First-principles data

Within r²SCAN, Ba2RhPd3Sn4 [P-4m2] is found to have an optical dielectric constant (real part, 633 nm) of -8.1 and an imaginary relative permittivity (2nk) at 633 nm of 12.

Ho₃Pt₄ intermetallic [R3̄] was studied in r²SCAN, where its optical dielectric constant (real part, 633 nm) equals -0.68 and its imaginary relative permittivity (2nk) at 633 nm equals 21.

TlPbRhF6 [P-31c] was studied in r²SCAN, where its electron DOS mass mde equals 9.2 mₑ, its electron effective density of states (Nc) at 300 K equals 7e+20 cm^-3, its energy separation to the next conduction band equals 0.00 eV, its effective mass of a hole (m*h) equals 12 mₑ, its m*_DOS,h equals 18 mₑ and its NV (300 K) equals 1.9e+21 cm^-3.

Within r²SCAN, zirconium nitride (Zr₃N₂) [R3̄m] is found to have a shortest Zr–N bond length of 2.29 angstrom.

Within HSE, Ni₂Fe₃Nb(PO₄)₆ [R3] is found to have a calculated Eg^dir of 4.05 eV.

Within r²SCAN, Ru₂WGa intermetallic [Fm3̄m] is found to have a total DOS at the Fermi energy calculated with SOC of 0.94 per eV per atom.

SrAg2MnCl6 [R-3] was studied in r2SCAN+U+rVV10 shifted to the HSE06 gap, where its refractive index for 589 nm light polarised normal to the c axis equals 1.83 and its refractive index along the c axis at 589 nm equals 1.81.

BaYAuTe3 [P21/m] was studied in r2SCAN+rVV10, where its occupied Te 5s band centre relative to the VBM equals -11.08 eV, its number of 5p electrons per tellurium atom in filled states equals 4.8 and its occupied Te 5p band centre relative to the VBM equals -2.57 eV.

CaPd₈Cu₄ intermetallic [I4/mmm] was studied in r²SCAN, where its cell volume per atom equals 14.9 A^3/atom.

Within r²SCAN, Ti₃Mn₃GeSi₂ [P6̄2m] is found to have a Ti 3d contribution to N(EF) in states per eV per Ti atom of 0.58, a Mn 3d contribution to N(EF) in states per eV per Mn atom of 0.37, a Ge 4s contribution to N(EF) in states per eV per Ge atom of 0.017, a Ge 4p contribution to N(EF) in states per eV per Ge atom of 0.32 and a Si 3p contribution to N(EF) in states per eV per Si atom of 0.15.

Within r2SCAN+rVV10, Tl3AsPo3 [R3m] is found to have a total DOS at the Fermi energy calculated with SOC of 0.07 per eV per atom.

Within r2SCAN+U, EuGa2 [P6/mmm] is found to have an average spin moment per Eu atom including induced moments of 7.18 Bohr magnetons.